Simulation summary

According to r2SCAN+rVV10, a (001)-oriented surface of ZrS (zirconium monosulfide) (space group P4/nmm) has a work function of 3.39 eV.

According to r²SCAN, the (010) surface of La3SbN2 (space group Cmcm) has a work function of 3.66 eV.

According to r2SCAN+rVV10, BiInTe2 (space group R-3m) has a density of 7.30 g/cm³, a cohesive energy of 2.82 eV/atom and a states at Fermi level of 0.025 per eV per atom.

According to r²SCAN, TaNb2O6(001) (space group P-42_1m) has a surface energy of 1.25 J/m2.

At the r2SCAN+rVV10 level, YMg2SbN4 (space group P2/c) shows a bulk modulus of 170 GPa.

According to r2SCAN+rVV10, ordered In0.75Ga0.25N (space group P6_3mc) has a volume of 14.3 Å³/atom.

At the r2SCANh level, TlAg16Al15Te8S24 (space group P1) shows a calculated band gap of 2.28 eV.

At the r²SCAN level, Hg2Ru2O7 pyrochlore shows an energy to give off O2 of 1.41 eV per molecule and a mass that the first step gives off as O2 of 2.2 %.